{"compound": "YAG (Y3Al5O12)", "space_group": "Ia-3d", "system": "Rh on Y's site", "method": "DD-RSH-CAM", "nearest-neighbor Rh-O distance (charge state -1) [angstrom]": 2.32, "displacement of Rh from the lattice site in charge state -1 [angstrom]": 0.09, "nearest-neighbor Rh-O distance (charge state -2) [angstrom]": 2.05, "displacement of Rh from the lattice site in charge state -2 [angstrom]": 1.04, "nearest-neighbor Rh-O distance (charge state -3) [angstrom]": 2.21, "displacement of Rh from the lattice site in charge state -3 [angstrom]": 0.93}
{"compound": "Pb2ZrTiO6", "space_group": "R3m", "system": "substitutional Rh impurity at the Zr site", "method": "r²SCAN", "remark": "this charge state isn't settled", "nearest-neighbor Rh-O distance (charge state +5) [angstrom]": 1.90, "displacement of Rh from the lattice site in charge state +5 [angstrom]": 0.21}